Calculated properties

formula, symmetry, case, theory, remark, result
KLiGeF6, P312, -, AK13, -, calculated Eg 8.56 eV
In5Ga2P5As2, R3m, -, PET-MAD-S 1.6 (machine-learned potential), -, heat of formation -0.38 eV per atom
Mo8CrW, P-1, -, HSE06, -, calculated Eg 0.00 eV
CsHg2, Imma, -, HSE06, doubtful: it relaxed to a cell whose proportions differ from the given one's by over 8%, heat of formation -0.25 eV per atom
W2B, I4/mcm, "ε_[100] = +3%, uniaxial", PBEsol, -, frequency of the lowest Γ-point optical mode (negative values denote imaginary frequencies) -75.33 cm-1
Cs2RbKI4, Cmmm, -, r²SCAN+D4, -, cell volume per atom 53.1 Å^3/atom
Pd2Ag2Al, I4/mmm, -, EAM (force field), doubtful: it relaxed to a cell whose proportions differ from the given one's by over 8%, VRH shear modulus G 39.53 GPa; modulus of elasticity (Hill average) 107.3 GPa; elastic constant C11 201.3 GPa; elastic constant C12 80.42 GPa; elastic constant C13 106.7 GPa; elastic constant C33 146.9 GPa
ZrRuNiAl, F-43m, -, PBEsol, -, density of states within about 0.2 eV of the Fermi energy 0.681 states/eV per atom; ⟨vF⟩ 3.796 10⁵ m/s; VRH shear modulus G 47.83 GPa; modulus of elasticity (Hill average) 132.1 GPa; elastic constant C11 213.3 GPa; elastic constant C12 170.5 GPa
MoSi2-type Zr2Pd, I4/mmm, -, r²SCAN+SOC, -, heat of formation -0.50 eV per atom
CoRh2Ni, I-4m2, -, rMS-RPBEl, doubtful: it includes the strain energy of another functional's geometry, heat of formation 0.05 eV per atom
2H-VS2, P63/mmc, -, r²SCAN+rVV10, -, cell volume per atom 17.7 Å^3/atom
ZrCu2Zn, Fm-3m, -, rMS-RPBEl, -, density of states within about 0.2 eV of the Fermi energy 0.338 states/eV per atom; ⟨vF⟩ 5.751 10⁵ m/s
Hf4RhGa, P4/mmm, -, TPSS, -, cell volume per atom 19.0 Å^3/atom
ordered MgS0.5Se0.5, P-4m2, +1% equibiaxial strain in (100), rSCAN, -, calculated Eg 3.32 eV
Na4HF3, Pm-3m, -, AFQMC, -, cell volume per atom 12.6 Å^3/atom
NbSi, Cmcm, -, rMS-RPBEl, -, density of states within about 0.2 eV of the Fermi energy 0.536 states/eV per atom; ⟨vF⟩ 5.236 10⁵ m/s